Computed values

ωB97X-D3(BJ) gives the RuH2Cl2···BH2Cl product complex formed by gas-phase ligand exchange between RuHCl3 and BH3 (multiplicity: singlet) a length of the additional Ru-B bond between the two reactants of 2.00 Å, a Mayer bond order of the extra ruthenium–boron bond connecting the two reactant fragments of 0.87, a length of the additional Ru-H bond between the two reactants of 1.75 Å, a Mayer bond order of the extra ruthenium–hydrogen bond connecting the two reactant fragments of 0.34, an internuclear distance R(H–H) of the extra bond between the two reacting species of 1.01 Å and a bond order from Mayer analysis of the extra H···H contact between the two reacting species of 0.39.